Calculated properties

## monoclinic ZrO2 [P21/c], C on O's site next to F on O's site, charge 0, spin 1/2, on the O site with 4 Zr at a mean 2.21 Å and the O site with 3 Zr at a mean 2.09 Å, about C1 symmetry, nucleus: Zr with 6 O at 2.07 to 2.33 Å and 1 C at 2.20 Å, 2.2 Å from the atom with the most spin
r2SCAN on HSE06 geometries results
remark: this charge is never the stable one; the isotropic part lacks core polarization; in a test radical the isotropic part was over 25% off the all-electron value
⁹¹Zr anisotropic hyperfine coupling constant b (A∥ = a + 2b): -3.04 MHz